{"compound": "(100) monoclinic ScHf₂Zn₉ surface", "space_group": "C2/m, #12", "system": "thickness t = 4.2 Å", "method": "PBEsol", "work function φ [eV]": 4.2}
{"compound": "ZrTaCo2Ni2", "space_group": "Imm2", "method": "r²SCAN", "remark": "doubtful: the average over energy may be far from the value at the Fermi level itself, and can even change the other way", "average DOS within approximately ±0.4 eV of the Fermi level [states/eV per atom]": 1.090}
{"compound": "(100) tetragonal Sr₄Bi₂O surface", "space_group": "I4mm, #107", "system": "thickness t = 7.5 Å", "method": "MACE-MPA-0 (machine-learned potential)", "remark": "doubtful", "surface energy [J m-2]": 0.6}
{"compound": "Cr8Ru5", "system": "(10-11) film, about 8 Å thick, with Fe for the outermost Cr", "method": "r²SCAN", "remark": "doubtful", "average DOS within approximately ±0.2 eV of the Fermi level [states/eV per atom]": 1.005, "spin polarization near the Fermi level [%]": -10.40, "maximum local spin moment [Bohr magnetons]": 3.238}